Computed values

We ran HSE06+D3(BJ) on the H-decorated V_S near the interface between amorphous Al2O3 and monolayer MoS2 (within 1L MoS2, 1.5 Å away from interface no. 1) (remark: one site in one model; the passivant doesn't stay bonded at the defect; its depth differs with its charge; not checked against measurements) and found that its binding energy (positive if bound) relative to interstitial H 1.0 Å into the amorphous Al2O3 (Fermi level at the VBM of monolayer MoS2) is -0.92 eV.